Computed values

At the SG4 level, monoclinic Sc5GeTe5 (space group C2/m) shows a density of states within about 0.4 eV of the Fermi level of 0.311 states/eV per atom.
At the PET-OMat-S (machine-learned potential) level, tetragonal La2Ni2Ga (space group P4/mbm) (remark: without LO-TO splitting) shows a highest zone-center phonon frequency of 160 cm-1.
At the PBEsol level, hydrogen substituting for oxygen (site 1 of 3) in α-lanthanum metaborate (1 of 36 replaced) shows a substitution energy of 6.69 eV.
At the r²SCAN+SOC level, germanium substituting for indium (site 4 of 4) in trigonal In4Au3SnBi (space group P3m1) (1 of 16 replaced) shows a density of states within about 0.4 eV of the Fermi level of 0.331 states/eV per atom.
At the LDA level, tetragonal TiNb2Sn (space group P42/mmc) shows a density of states within about 0.4 eV of the Fermi level of 1.249 states/eV per atom.
According to PBEsol, a (100)-oriented monoclinic Ti2Nb3Ru5 surface (space group C2/m) (slab thickness = 12.9 Å) has a surface energy of 2.68 J/m2.
According to PET-OMat-S (machine-learned potential), tin substituting for silicon in tetragonal ZnIn6SiN8 (space group P-42m) (1 of 4 replaced) has a substitution energy of 2.66 eV.
According to PBEsol, a neutral Sn vacancy in zinc-blende SnC (space group F-43m) (32-atom cell) has a net spin moment of the cell of 2 μB and a largest spin moment on one atom of 0.229 μB.